## amorphous In-Ga-Zn-O (In:Ga:Zn = 1:1:2), Zn atom (bonded to 4 O at 1.92 to 2.06 Å), defect-free, quenched sample 8
r²SCAN results
remark: such values missed their lab check; a learned potential made the glass
⁶⁷Zn NQCC (C_Q): 14.7 MHz
quadrupole asymmetry parameter η: 0.26

## 3C-CSi, Mn_Si, 3C polytype, charge -2, spin 5/2, about Td symmetry
r2SCAN on HSE06 geometries results
total spin population on the C atoms: 0.43 electrons
total spin population on the Mn atoms: 3.97 electrons
total spin population on the Si atoms: 0.60 electrons

## amorphous oxide of In and Zn in the atomic ratio 1:2, O atom (bonded to 1 In and 3 Zn; 3.14 Å from the defect) at an O vacancy (charge 0; the missing O was bonded to 3 Zn; nearest metals Zn at 1.5 Å, Zn at 1.7 Å, Zn at 1.7 Å, Zn at 2.9 Å and Zn at 3.2 Å)
r²SCAN results
remark: such values missed their lab check; a learned potential made the glass
¹⁷O quadrupole coupling constant (C_Q): 1.05 MHz
quadrupole asymmetry parameter η: 0.65

## α-cristobalite SiO2(101) with 4.9 single silanols per nm², reaction O-H* + SbI3 → O-SbI2* + HI (first ligand exchange), 1.63 nm² cell
transition-state theory on r2SCAN+rVV10 results
remark: this method missed its lab check on barriers; a higher saddle may lie on the way; the products lie above the transition state
log10(k/s⁻¹) from the adsorbed state at 300 °C: 5.1
log10(k/s⁻¹) from the adsorbed state at 400 °C: 6.1

## amorphous oxide of In and Ga in the atomic ratio 1:1, O atom (bonded to 2 In and 1 Ga; 2.95 Å from the defect) at an O vacancy (charge 0; the missing O was bonded to 3 In and 1 Ga; nearest metals In at 1.7 Å, Ga at 1.8 Å, In at 2.2 Å, In at 2.6 Å and Ga at 3.0 Å)
r²SCAN results
remark: such values missed their lab check; a learned potential made the glass
¹⁷O quadrupole coupling constant (C_Q): 4.14 MHz
quadrupole asymmetry parameter η: 0.46

## interstitial H in non-crystalline In-Hf oxide of metal ratio In:Hf = 5:1, 155-atom sample no. 3, Fermi level at the conduction band minimum, against ½H2
HSE results
remark: a learned potential made the glass; the activation energy is too high, to judge by measurements on In-Ga-Zn oxides
sum of the lowest formation energy and the long-range migration barrier, charge +1: 0.32 eV

## Ir(111), with a quarter layer of O in fcc hollows (2×2), surface Ir atom (bonded to 9 Ir, and to Cl and Nb of the adsorbate; 1.2 Å below the adsorbate-free surface's top heavy atom) beside reacted NbCl5 (split into Cl4Nb (on Ir and O) and Cl (on Ir)), coverage 0.98 per nm²
r2SCAN on r2SCAN+rVV10 geometries results
remark: other products may be lower
ground-state QTAIM charge of Ir: 0.05 e
final-state partial charge on Ir from Bader analysis, including the charge of the core hole: -0.11 e

## 4H-SiC (space group P6₃mc) in which Ti replaces 6.25% of the Si atoms (3.0×10²¹ cm⁻³), periodic array of neutral dopants, site beside 4 C (quasi-cubic), at the undoped r2SCAN lattice, site symmetry 3m, no spin-orbit coupling
r²SCAN results
remark: not checked against measurements; another form is close in energy, and other methods may prefer it
ΔEC on doping, lowest sublevel of the split edge: -0.141 eV
spectral weight of the lowest level of the split conduction band edge: 27 %
change in energy on doping of the second-lowest level arising from the conduction band edge splitting: -0.085 eV
spectral weight of the second-lowest sublevel of the split CBM: 23 %
doping-induced conduction band edge shift ΔEc for the third split level from the bottom: -0.041 eV
spectral weight of level 3 (third-lowest in energy) of the split conduction band edge: 22 %

## Ir-Al compound IrAl (space group Pm3̄m, #221), Iᵢ, most stable site, I next to 2 Al and 4 Ir, host Al displaced off the lattice sites
r²SCAN results
remark: the real crystal is probably full of vacancies, unlike this ideal one; rough, from a coarse k-mesh
V_rel: 43.2 Å^3

## H interstitial in 3:1:2 (In:Sn:Zn) amorphous In-Sn-Zn oxide
DD-PBE0 results
remark: a learned potential made the glass; not checked against measurements
sample-to-sample standard deviation of the transition level ε(+1/-1) between the lowest-energy sites of the respective charge states, with only the hydride counted at q = -1: 0.08 eV

## AlMe2Cl adsorbed on bare diamond(100), with symmetric dimers (2×1), coverage 0.99 per nm², intact
r2SCAN+rVV10 results
remark: partly dissociated, with a bond stretched by over 18%; at best metastable, as a reacted form is lower in r2SCAN+rVV10
surface distortion energy: 0.74 eV
interaction energy (E_int) of the distorted fragments, adsorbate and surface: -3.76 eV

## θ-Al₂O₃ (space group C2/m, #12), Hf_Al, on the Al site with 6 O neighbours at a mean 1.93 Å, net spin 1 μB at charge 0 and 0 μB at charge -1
DD-r2SCAN results
remark: such values missed their lab check
vertical absorption energy for exciting an electron from the defect at charge -1 to the conduction band: 3.26 eV
classical (Franck-Condon) emission energy for radiative hole capture at charge -1: 5.39 eV